First-principles data

DD-r2SCAN run on beta-Ga2O3 [C2/m, No. 12], nearest-neighbor V_Ga–Ca_Ga pair, Ga sites with 4 O ligands, mean bond length 1.84 Å, and 4 O ligands, mean bond length 1.84 Å, net spin moment 4 μB when the charge is +2 and 3 μB when it is +1, metastable geometry at charge +1 (remark: it has rearranged away from the named sites; one charge is never the lowest (negative U); the same atoms are lower as another defect; the spin is unsure; such values missed their lab check) finished: lattice relaxation energy in charge state +2, starting from the relaxed structure of charge state +1 = 1.37 eV, Huang–Rhys factor for lattice relaxation after the charge-state change +1 → +2, evaluated in charge state +2 = 34, effective phonon energy ħΩ in charge state +2, along the +2/+1 configuration coordinate = 35 meV, lattice relaxation energy in charge state +1, starting from the relaxed structure of charge state +2 = 1.44 eV, Huang–Rhys factor for lattice relaxation after the charge-state change +2 → +1, evaluated in charge state +1 = 33, effective phonon energy ħΩ in charge state +1, along the +2/+1 configuration coordinate = 39 meV
r2SCAN run on bixbyite In2O3 [Ia-3, No. 206], Te_O, total spin moment of 0 μB in the +4 charge state and 1 μB in the +3 charge state (remark: it has rearranged away from the named sites; one charge is never the lowest (negative U); such values missed their lab check) finished: lattice relaxation energy in charge state +4, starting from the relaxed structure of charge state +3 = 1.03 eV, Huang–Rhys factor for lattice relaxation after the charge-state change +3 → +4, evaluated in charge state +4 = 41, effective phonon energy ħΩ in charge state +4, along the +4/+3 configuration coordinate = 22 meV, effective phonon energy ħΩ in charge state +3, along the +4/+3 configuration coordinate = 20 meV
r2SCAN run on wurtzite AlN, nearest-neighbor H_i–Ca_Al pair, total spin moment of 1 μB in the -1 charge state and 0 μB in the -2 charge state (remark: one charge is never the lowest (negative U); the pair isn't bound at some charges; such values missed their lab check) finished: lattice relaxation energy in charge state -1, starting from the relaxed structure of charge state -2 = 1.00 eV, Huang–Rhys factor for lattice relaxation after the charge-state change -2 → -1, evaluated in charge state -1 = 16, effective phonon energy ħΩ in charge state -1, along the -1/-2 configuration coordinate = 54 meV, lattice relaxation energy in charge state -2, starting from the relaxed structure of charge state -1 = 1.28 eV, Huang–Rhys factor for lattice relaxation after the charge-state change -1 → -2, evaluated in charge state -2 = 18, effective phonon energy ħΩ in charge state -2, along the -1/-2 configuration coordinate = 65 meV
r2SCAN run on anatase TiO2 [I41/amd], Fe on Ti's site, net spin 4 μB at charge +2 and 3 μB at charge +1 (remark: the same atoms are lower as another defect; the spin is unsure; from an extrapolated curve; such values missed their lab check) finished: lattice relaxation energy in charge state +2, starting from the relaxed structure of charge state +1 = 0.63 eV, Huang–Rhys factor for lattice relaxation after the charge-state change +1 → +2, evaluated in charge state +2 = 14
HISS run on monoclinic HfO2 [P21/c], vacancy of Hf next to interstitial H, net spin 0 μB at charge +1 and 1 μB at charge 0, in a metastable form at charge +1 (remark: may be a broken-symmetry spin state; from an extrapolated curve; such values missed their lab check) finished: lattice relaxation energy in charge state +1, starting from the relaxed structure of charge state 0 = 1.27 eV, Huang–Rhys factor for lattice relaxation after the charge-state change 0 → +1, evaluated in charge state +1 = 42
r2SCAN run on tetragonal SrTiO3 [I4/mcm], Tc on Ti's site, net spin 0 μB at charge +3 and 1 μB at charge +2 (remark: depends on the cell's size; may include a distortion of the host itself; such values missed their lab check) finished: lattice relaxation energy in charge state +3, starting from the relaxed structure of charge state +2 = 0.73 eV, Huang–Rhys factor for lattice relaxation after the charge-state change +2 → +3, evaluated in charge state +3 = 15, effective phonon energy ħΩ in charge state +3, along the +3/+2 configuration coordinate = 36 meV, lattice relaxation energy in charge state +2, starting from the relaxed structure of charge state +3 = 0.74 eV, Huang–Rhys factor for lattice relaxation after the charge-state change +3 → +2, evaluated in charge state +2 = 15, effective phonon energy ħΩ in charge state +2, along the +3/+2 configuration coordinate = 37 meV
DD-r2SCAN run on alpha-GaN, nearest-neighbor S_N–Li_Ga pair, total spin moment of 2 μB in the +1 charge state and 1 μB in the 0 charge state (remark: from an extrapolated curve; such values missed their lab check) finished: lattice relaxation energy in charge state +1, starting from the relaxed structure of charge state 0 = 0.63 eV, Huang–Rhys factor for lattice relaxation after the charge-state change 0 → +1, evaluated in charge state +1 = 16
DD-r2SCAN run on diamond cubic Si [Fd-3m, No. 227], nearest-neighbor Bi_Si–Bi_Si pair, total spin moment of 1 μB in the +1 charge state and 0 μB in the 0 charge state (remark: one charge is never the lowest (negative U); it has rearranged away from the named sites; the pair isn't bound at some charges; from an extrapolated curve; such values missed their lab check) finished: lattice relaxation energy in charge state 0, starting from the relaxed structure of charge state +1 = 0.28 eV